We ran PBEsol+DMFT on La3FeBi (space group R3m) and found that its highest long-lived on-site d-electron moment in the paramagnetic (PM) phase is 0.161 Bohr magnetons, its maximum instantaneous local moment of a d shell is 1.688 Bohr magnetons and its quasi-particle mass in units of the bare band mass is 1.071.

We ran PBEsol+DMFT on NbTaAl (space group Imma) (lattice fixed to that of NbWAl) and found that its highest long-lived on-site d-electron moment in the paramagnetic (PM) phase is 0.129 Bohr magnetons, its maximum instantaneous local moment of a d shell is 1.743 Bohr magnetons and its quasi-particle mass in units of the bare band mass is 1.073.